Calculated properties

Calculations on ThZrTiO6 (space group Cm, monoclinic) with r2SCAN (remark: doubtful: two programs disagree under PBEsol) yield an electron effective mass m* of 3.82 mₑ.